* gas-phase dissociative ionization e⁻ + TiCl2(OMe)2 → TiCl2(OMe) + OCH3⁺ (rearranged) + 2 e⁻: CCSD(T)//ωB97X-D3(BJ) (remark: not checked against measurements; some of this molecule's thresholds have a large triples correction) 0 K thermochemical limit for the reaction 11.38 eV